{"compound": "BaNb3O6", "space_group": "P6322", "method": "DFT (r2SCAN)", "ρ_calc [g/cc]": 5.66, "E_compound − E_competing phases [meV per atom]": 24, "cohesive energy E_c [eV per atom]": 6.70, "density of states at the Fermi level [per eV per atom]": 0.21}
{"compound": "ZrRhIr2Au2", "space_group": "C2/m", "method": "DFT-LDA", "ρ_calc [g/cc]": 17.45, "E_compound − E_competing phases [meV per atom]": 48, "density of states at the Fermi level [per eV per atom]": 0.67}
{"compound": "Ga₄Mg₅Li₂Te₁₂", "space_group": "I4̄", "method": "derived from HSE06, and from the study of doping limits (r2SCAN, against HSE06's band edges)", "separation of the n-type and p-type Fermi-level pinning energies [eV]": 0.70}
{"compound": "Cd₃Cs₂S₄", "space_group": "Ccce", "method": "r2SCAN+rVV10", "bulk elastic modulus [GPa]": 28}